{"formula": "SiHF₂ on Mo(111)", "xc": "optB88-vdW//rev-vdW-DF2", "remark": "the same calculation in rev-vdW-DF2 missed its lab check", "formation energy (against HF(g), SiH4(g) and H2(g)) [eV]": -4.51}
{"formula": "OH-terminated amorphous SiO₂ (4.1 OH nm⁻²)", "case": "reaction O-H* + MoO2Cl2 → O-MoO2Cl* + HCl at a full inhibitor layer of tris(dimethylamino)(methyl)silane (bound by SiMe(NMe2)3 + H* → SiC5H15N2* + C2H7N; 1.4 per nm²), less one molecule per cell,, in-plane cell area 1.45 nm²", "xc": "rev-vdW-DF2//r²SCAN+rVV10", "remark": "not checked against measurements; one patch of a glass that a learned potential made; the slab has a lower form", "transition-state energy (relative to the separated reactants) [eV]": 0.03, "activation barrier (from the adsorbed state) [eV]": 0.69, "reaction energy (from the separated reactants to the adsorbed products) [eV]": -0.52, "reaction energy (from the separated reactants to the separated products) [eV]": 0.00}